Simulation summary

Pb₃Si₅C₄Ge₄ (space group Pm) was studied in DFT-PBE, where its calculated E_gap equals 0.0 eV. MoTiC2 (space group P3m1) (on the lattice of MoSiC2) was studied in DFT-PBEsol, where its calculated E_gap equals 0.0 eV.